First-principles data

Compound & Case & Functional & Remark & Minimum Cr–F interatomic distance in charge state -2 [Å] \\
\hline
rutile F$_{2}$Mg & chromium interstitial defect (Cr$_{\mathrm{i}}$) & DD-RSH-CAM & this charge state isn't settled & 2.18 \\